Calculated properties

Crystal & Symmetry & Functional & Remark & Energy relative to the composition-weighted average of Hf2TiSi2 and Hf2TiGe2 in their P4/mbm forms [meV per atom] \\
\hline
Hf2TiSiGe & Pmc2_1 & DFT (LDA) & doubtful: it includes the strain energy of another functional's geometry & 0.904 \\